Computed values

Crystal; Space group; System; Theory; Remark; Result; observed
HfZrTi2O8; I-4; -; DFT (PBE); -; cell volume per atom 11 Å³/atom; -
(001) rock-salt InN surface; No. 225; 11.6 Å thick film; DFT (PBE); doubtful; DOS within ~0.2 eV of EF 0.062 states/eV per atom; -
GaInSSe; -; Zn_In in a sheet, 1/9 substitution; DFT (PBEsol); -; "unit cell dimension a 3.730 Å; distance between the outermost atomic planes 5.074 Å; average distance from the dopant site to its 4 nearest neighbors 2.448 Å; ΔA_atom/A_atom -2.414 %"; -
CsCl-type LiAg; Pm-3m; (110) surface, 9.0 Å film; DFT (PBE); -; DOS within ~0.2 eV of EF 0.323 states/eV per atom; -
InSe; No. 160; -; HSE06+D3(BJ); -; calculated energy band gap 1.1 eV; band gap 1.25 eV (γ, single crystal, 298 K, PL peak energy, exfoliated multilayer flake about 20 nm thick, photoluminescence)
Zn₂GeSiN₄; No. 7; S_N (site 3 of 4), S doping level: 6.25%; DFT (PBEsol); -; "unit cell dimension a 5.206 Å; b lattice parameter 6.439 Å; cell parameter along the c axis 5.399 Å; average distance from the dopant site to its 4 nearest neighbors 2.258 Å; relative change in volume per atom 4.852 %"; -
(112̄0) B₂AsSb surface; No. 160; 7.2 Å thick film; revTPSS; -; electron affinity (EA) 4.6 eV; -
ordered W₀.₇₅Mo₀.₂₅O₂; No. 44; -; PET-MAD-S 1.6+D3(BJ) (machine-learned potential); -; incompressibility 95 GPa; -